Computed values

Crystal & System & Theory & Hirshfeld charge of the reacting Cl atom (at the transition state) [e] & Highest occupied level of the slab (after the step, with any gaseous product gone, relative to vacuum) [eV] & Lowest unoccupied level of the slab (after the step, with any gaseous product gone, relative to vacuum) [eV] & Change in the cell's outward dipole (after the step, with any gaseous product gone, from the surface before the step) [e Å] \\
\hline
α-cristobalite SiO$_{2}$(101) surface with 4.9 single silanol groups/nm² & reaction O-Si(SiCl3)Cl2* + glycol → O-Si(SiCl3)Cl(OCH2CH2OH)* + HCl (co-reactant's ligand exchange; following O-H* + Si2Cl6 → O-Si(SiCl3)Cl2* + HCl; the grafted Si is bonded to one O of the surface; SiCl3 = trichlorosilyl), 1.63 nm² cell & r2SCAN+rVV10 & -0.27 & -7.19 & -1.43 & 0.45 \\